Computed values

Ba2HfMoO6 (I4/mmm, No. 139) by r2SCAN+U => nearest-neighbour Mo–O distance 2.02 angstrom, nearest-neighbour Hf–O distance 2.07 angstrom, nearest-neighbour Ba–O distance 2.90 angstrom
Rb3CeAc2Se6 (C2/m, No. 12) by r2SCAN+rVV10 => nearest-neighbour Ce–Se distance 3.02 angstrom, nearest-neighbour Ac–Se distance 3.12 angstrom, nearest-neighbour Rb–Se distance 3.45 angstrom
Pd4AuTe (Cmmm, No. 65) by r2SCAN meta-GGA => nearest-neighbour Pd–Au distance 2.79 angstrom, nearest-neighbour Pd–Te distance 2.79 angstrom
Rb2BrF (P4/nmm) by r2SCAN+rVV10 => nearest-neighbour Rb–F distance 2.57 angstrom, nearest-neighbour Rb–Br distance 3.46 angstrom
Zn3Ta14S24 (P1, No. 1) by r2SCAN meta-GGA => nearest-neighbour Zn–S distance 2.23 angstrom, nearest-neighbour Ta–S distance 2.43 angstrom
Nb2Co2Zn (Immm, No. 71) by r2SCAN meta-GGA => shortest Co–Co distance 2.32 angstrom, nearest-neighbour Co–Zn distance 2.40 angstrom, nearest-neighbour Nb–Co distance 2.49 angstrom
Mg8Cu2Au (C2/m, No. 12) by r2SCAN meta-GGA => nearest-neighbour Mg–Cu distance 2.65 angstrom, nearest-neighbour Mg–Au distance 2.76 angstrom
LaNi4P12 (Im-3) by r2SCAN meta-GGA => shortest P–P distance 2.22 angstrom, nearest-neighbour Ni–P distance 2.32 angstrom, nearest-neighbour La–P distance 3.06 angstrom
CrRuRh2 (Pmm2, No. 25) by r2SCAN meta-GGA => nearest-neighbour Cr–Rh distance 2.64 angstrom, nearest-neighbour Cr–Ru distance 2.64 angstrom, nearest-neighbour Ru–Rh distance 2.64 angstrom
NbMn4Ni15 (P4/mmm, No. 123) by r2SCAN meta-GGA => nearest-neighbour Mn–Ni distance 2.49 angstrom, shortest Ni–Ni distance 2.50 angstrom, nearest-neighbour Nb–Ni distance 2.53 angstrom
Y2MnTe4 (Fd-3m) by r2SCAN+rVV10 => nearest-neighbour Mn–Te distance 2.73 angstrom, nearest-neighbour Y–Te distance 3.07 angstrom
RbKWS4 (P21/m, No. 11) by r2SCAN+rVV10 => nearest-neighbour W–S distance 2.18 angstrom, nearest-neighbour K–S distance 3.17 angstrom, nearest-neighbour Rb–S distance 3.40 angstrom
Ta2CrMn3 (R-3m, No. 166) by r2SCAN meta-GGA => nearest-neighbour Cr–Mn distance 2.42 angstrom, nearest-neighbour Ta–Mn distance 2.81 angstrom
Rb4CuCo2O7 (P-1, No. 2) by r2SCAN+U => nearest-neighbour Co–O distance 1.74 angstrom, nearest-neighbour Cu–O distance 1.97 angstrom, nearest-neighbour Rb–O distance 2.80 angstrom
ZrTi2 (Cmcm, No. 63) by r2SCAN meta-GGA => shortest Ti–Ti distance 2.87 angstrom, nearest-neighbour Zr–Ti distance 2.98 angstrom
CsRbAuCl (R3m, No. 160) by r2SCAN+rVV10 => nearest-neighbour Rb–Cl distance 3.29 angstrom, nearest-neighbour Rb–Au distance 3.44 angstrom, nearest-neighbour Cs–Cl distance 3.45 angstrom